First-principles data

- nitrogen dioxide (P-1, triclinic): AK13 (remark: doubtful) hole mass (harmonic mean over directions) 3.015 m_e
- SrY2F8 (P4/mmm): mBEEF (remark: doubtful) hole mass (harmonic mean over directions) 2.900 m_e
- sulfur (C2/c, monoclinic): r²SCAN+D3(BJ) hole mass (harmonic mean over directions) 1.875 m_e
- AlGaSb2 (Cm, monoclinic): LAK hole mass (harmonic mean over directions) 0.166 m_e
- monoclinic CaGe2O5, pressurized to 16 GPa: DFT-LDA hole mass (harmonic mean over directions) 2.691 m_e
- Zn2CdSnO4 (Imm2): LMBJ hole mass (harmonic mean over directions) 0.506 m_e
- vacancy-ordered double perovskite Rb2PtCl6 (Fm-3m), +1% biaxial strain in the (001) plane: r²SCAN+D3(BJ)-ATM (remark: doubtful) hole mass (harmonic mean over directions) 2.687 m_e
- In2HfF8 (C2/m, monoclinic): DFT-LDA hole mass (harmonic mean over directions) 1.333 m_e
- SnPb2SiAs4 (I-4, tetragonal): GLLB-SC (remark: doubtful) hole mass (harmonic mean over directions) 0.563 m_e
- Si2HCl5 (P21/c, monoclinic), under uniaxial strain of +2.4% in the [001] direction: r²SCAN+D3(BJ) hole mass (harmonic mean over directions) 2.898 m_e
- Sn3Hf2S4Se6 (P3m1, trigonal), +0.75% isotropic strain within the (0001) plane: DFT-LDA hole mass (harmonic mean over directions) 0.268 m_e
- Sc2O3 (Pbcn), on the lattice of In2O3: r²SCAN (remark: doubtful) hole mass (harmonic mean over directions) 1.386 m_e
- Mg3Sr2BaO6 (C2, monoclinic): r²SCAN+D3(BJ)-ATM+SOC hole mass (harmonic mean over directions) 2.904 m_e
- nitrogen (Immm, orthorhombic), pressurized to 3 GPa: r²SCAN+D3(BJ) (remark: doubtful) hole mass (harmonic mean over directions) 3.339 m_e
- Ba3SSe2 (Immm, orthorhombic), under +4.5% shear between [001] and [100]: vdW-DF-C09 hole mass (harmonic mean over directions) 0.477 m_e
- Al5Ga3PAs7 (R3m, rhombohedral), pressurized to 1.5 GPa: PBEsol+D3 hole mass (harmonic mean over directions) 0.229 m_e